According to DFT (r2SCAN), oxygen vacancy near the interface of germanium (001) with GeO2 (2.5 Å into the amorphous GeO2 from interface 2, at a site bonded to 2 Ge) (remark: one site in one model; one charge is only metastable; the same calculation in HSE06 missed its lab check) has an E(0/-1) − EV, with EV of Ge of 0.85 eV.
At the hybrid DFT (HSE06) level, germanium dangling bond with two Ge neighbors and one O neighbor, near the interface between Ge(001) and Al2O3 (0.2 Å into the Ge from interface 2, the lower (001) face of Ge against Al2O3) (remark: one site in one model; this method failed its lab check on Si and SiC) shows an E(+1/-1) − EV, with EV of Ge of 0.25 eV.